Calculated properties

At the r2SCAN level, NaS3 (disodium hexasulfide) in P21/c shows a b-axis electron effective mass of 0.39 m_0, an effective electron mass at 13° to the ab-plane normal of 0.90 m_0 and an effective electron mass at 13° to the a direction of 3.2 m_0.

At the r2SCAN+U level, Np4SrO12 in C2/m shows a Vzz(Sr) of 5.43 ×10²¹ V/m², a ηQ(Sr) of 0.50, an unsigned quadrupole coupling constant (QCC) of Sr of 40.1 MHz and a highest Sr NQR frequency of 6.54 MHz.

At the r2SCAN level, Ga4CuPd3Sr2 in P-4m2 shows a mean atoms-in-molecules (AIM) charge on Sr of 1.41 e, a mean atoms-in-molecules (AIM) charge on Pd of -0.98 e, a mean atoms-in-molecules (AIM) charge on Cu of -0.36 e and a mean atoms-in-molecules (AIM) charge on Ga of 0.12 e.

At the r2SCAN level, Ag3Ca4F12 in Im-3 (remark: metallic, and in good metals electrons carry most of the heat) shows a bulk modulus divided by modulus of rigidity of 3.31, a longitudinal acoustic velocity of 5.05 km s⁻¹, a transverse speed of sound of 2.34 km s⁻¹, an average sound velocity of 2.64 km s⁻¹, a Debye temperature (ΘD) of 311 K and a minimum lattice thermal conductivity of 0.85 W/m-K.

At the r2SCAN level, Zn2Pt3 in P4/mmm shows a mean Bader atomic volume of platinum of 17.3 Å^3 and a mean Bader atomic volume of zinc of 10.0 Å^3.

According to r2SCAN, Ga2ZnBa in R-3m has a mean atoms-in-molecules (AIM) charge on Ba of 1.18 e, a mean atoms-in-molecules (AIM) charge on Zn of -0.23 e and a mean atoms-in-molecules (AIM) charge on Ga of -0.48 e.

At the r2SCAN+rVV10 level, TlHS4 in P-1 shows a 6s-projected electron count per Tl site in the occupied bands of 2.0, a centre of gravity of the occupied Tl 6s states with respect to the top of the valence band of -4.10 eV, a 6p-projected electron count per Tl site in the occupied bands of 0.9, a 1s-projected electron count per H site in the occupied bands of 0.6, a centre of gravity of the occupied H 1s states with respect to the top of the valence band of -6.07 eV and a 3p-projected electron count per S site in the occupied bands of 4.2.

At the r2SCAN level, GaNi14Sb in P4/mmm shows an enthalpy of formation of -0.06 eV atom⁻¹.

At the r2SCAN+U level, PaCr2SrO8 in I-4m2 shows a mean atoms-in-molecules (AIM) charge on Sr of 1.65 e, a mean atoms-in-molecules (AIM) charge on Cr of 2.07 e, a mean atoms-in-molecules (AIM) charge on Pa of 3.03 e and a mean atoms-in-molecules (AIM) charge on O of -1.10 e.

According to r2SCAN, Mg2Ni2In in C2/c has an enthalpy of formation of -0.14 eV atom⁻¹.

According to r2SCAN, PdRu2Y3 in P4/mmm has an Y–Ru nearest-neighbor distance of 2.91 Å and an Y–Pd nearest-neighbor distance of 3.02 Å.

At the r2SCAN shifted to the HSE06 gap level, HfSnO4 in I41md shows a static index of refraction (electronic only) of 1.98, a high-frequency dielectric constant of 3.91, a refractive index at 589 nm of 2.01, a Δn (long-wavelength limit) of 0.097, a double refraction for 589 nm light of 0.101 and an Abbe's number of 41.

According to r2SCAN, Al2AuFe in P4/mmm has a Fe 3d partial density of states at the Fermi level per eV per Fe atom of 0.38, an Au 5d partial density of states at the Fermi level per eV per Au atom of 0.067 and an Al 3p partial density of states at the Fermi level per eV per Al atom of 0.14.

According to r2SCAN+U shifted to the HSE06 gap, HoCoO3 in Pnma (remark: 4f levels left out) has a direct absorption edge (α = 1 μm⁻¹) of 3.30 eV, a calculated blueshift of the absorption onset from the bandgap of 0.12 eV, a direct absorption edge (α = 10 μm⁻¹) of 3.50 eV, an absorption coefficient at 589 nm from direct transitions of 0.00 per μm and an ideal solar cell efficiency for a 0.5 μm thick absorber with direct absorption only of 2.3 %.

According to r2SCAN+rVV10, CuRhSb6 in C2/m has a 4d-projected electron count per Rh site in the occupied bands of 8.4, a centroid of the occupied Rh 4d PDOS (EF = 0) of -3.18 eV, a 3d-projected electron count per Cu site in the occupied bands of 9.7, a centroid of the occupied Cu 3d PDOS (EF = 0) of -3.85 eV, a 5s-projected electron count per Sb site in the occupied bands of 1.7 and a centroid of the occupied Sb 5s PDOS (EF = 0) of -9.57 eV.

According to r2SCAN, AuPdLa4 in P4/mcc has a net spin moment of 0.00 μ_B/atom.